MACE-MPA-0+D3(BJ) (machine-learned potential) predicts that LiLaS$_{2}$ [R-3m] has an average volume per atom of 21.9 Å3/atom.
PET-OMat-S (machine-learned potential) predicts that CaPtPd$_{2}$ [P4/mmm] has a ΔE$_{f}$ of -0.53 eV/atom.